Simulation summary

Crystal	System	Theory	Remark	Result
solution-phase equilibrium C8H4O4²⁻ + [Zn(H2O)6]²⁺ ⇌ [Zn(C8H4O4)(H2O)5]⁰ + H2O (solvent: water)	ligand, in any protonation state: phthalate	r2SCAN-D4/SMD//B3LYP-D4 with 12 explicit outer waters	the same calculation in ωB97M-V/SMD missed its lab check; the method's mean absolute error on like measurements is 1.9 log units	log₁₀ K_bind (25 °C) 4.5
aqueous complex formation ([Ni(H2O)6]^2+ + C2H6O2 = [Ni(C2H6O2)(H2O)4]^2+ + 2 H2O)	ligand, in any protonation state: ethylene glycol	LC-ωPBE-D3(BJ)/SMD//B3LYP-D4 with no outer waters	the same calculation in ωB97M-V/SMD missed its lab check; the method's mean absolute error on like measurements is 8.8 log units	log₁₀ K_bind (25 °C) 1.9
solution equilibrium Cl^- + [Rh(H2O)6]^3+ <=> [RhCl(H2O)5]^2+ + H2O with water as the solvent	-	LC-ωPBE-D3(BJ)/SMD//B3LYP-D4 with no outer waters	the same calculation in ωB97M-V/SMD missed its lab check; the method's mean absolute error on like measurements is 8.8 log units	log₁₀ K_bind (25 °C) 16.8
aqueous complexation reaction [TiF3(H2O)3]⁺ + F⁻ = [TiF4(H2O)2]⁰ + H2O	-	ωB97M-V/C-PCM//B3LYP-D4 with no outer waters	the same calculation in ωB97M-V/SMD missed its lab check	log₁₀ K_bind (25 °C) 29.4
reaction [In(H2O)6]³⁺ + CH2N5⁻ ⇌ [In(CH3N5)(OH)(H2O)4]²⁺ + H2O in aqueous solution	ligand, in any protonation state: 5-aminotetrazolate	LC-ωPBE-D3(BJ)/SMD//B3LYP-D4 with no outer waters	the same calculation in ωB97M-V/SMD missed its lab check; the method's mean absolute error on like measurements is 8.8 log units	log₁₀ K_bind (25 °C) 13.8
[Ga(H2O)6]³⁺(aq) + S2O3²⁻(aq) ⇌ [Ga(S2O3)(H2O)5]⁺(aq) + H2O	ligand, in any protonation state: thiosulfate	r2SCAN-D4/SMD//B3LYP-D4 with 12 explicit outer waters	the same calculation in ωB97M-V/SMD missed its lab check; the method's mean absolute error on like measurements is 1.9 log units	log₁₀ K_bind (25 °C) 1.0
ligand exchange [Ca(H2O)8]²⁺ + C4H4O6²⁻ ⇄ [Ca(C4H4O6)(H2O)5]⁰ + 3 H2O in aqueous medium	ligand, in any protonation state: L-tartrate	r2SCAN-D4/SMD//B3LYP-D4 with 12 explicit outer waters	the same calculation in ωB97M-V/SMD missed its lab check; the method's mean absolute error on like measurements is 1.9 log units	log₁₀ K_bind (25 °C) 7.6
[In(H2O)6]³⁺(aq) + CH4N2O(aq) ⇌ [In(CH4N2O)(H2O)5]³⁺(aq) + H2O	ligand, in any protonation state: urea	ωB97M-V/SMD//B3LYP-D4 with 12 explicit outer waters	this method missed its lab check; the method's mean absolute error on like measurements is 1.8 log units	log₁₀ K_bind (25 °C) 0.5; standard molar Gibbs energy of reaction at 25 °C -2.9 kJ mol⁻¹
[Ir(NH3)2(H2O)4]³⁺(aq) + NH3(aq) ⇌ [Ir(NH3)3(H2O)3]³⁺(aq) + H2O	-	r2SCAN-D4/SMD//B3LYP-D4 with 12 explicit outer waters	the same calculation in ωB97M-V/SMD missed its lab check; the method's mean absolute error on like measurements is 1.9 log units	log₁₀ K_bind (25 °C) 10.4
[Ga(C2H3N3)(H2O)5]³⁺(aq) + C2H3N3(aq) ⇌ [Ga(C2H3N3)2(H2O)4]³⁺(aq) + H2O	ligand, in any protonation state: 1,2,4-triazole	PBE0-D3(BJ)/SMD//B3LYP-D4 with no outer waters	the same calculation in ωB97M-V/SMD missed its lab check; the method's mean absolute error on like measurements is 8.8 log units	log₁₀ K_bind (25 °C) 3.4
formation of [Zn(C7H6N2)(H2O)5]²⁺ from [Zn(H2O)6]²⁺ and C7H6N2 in aqueous solution with release of H2O	ligand, in any protonation state: benzimidazole	ωB97M-V/SMD//B3LYP-D4 with no outer waters	this method missed its lab check; the method's mean absolute error on like measurements is 8.1 log units	log₁₀ K_bind (25 °C) 2.3; standard molar Gibbs energy of reaction at 25 °C -13.0 kJ mol⁻¹
solution-phase equilibrium SO4²⁻ + [Co(H2O)6]²⁺ ⇌ [Co(SO4)(H2O)5]⁰ + H2O (solvent: water)	ligand, in any protonation state: sulfate	r2SCAN-D4/SMD//B3LYP-D4 with 12 explicit outer waters	the same calculation in ωB97M-V/SMD missed its lab check; the method's mean absolute error on like measurements is 1.9 log units	log₁₀ K_bind (25 °C) 6.0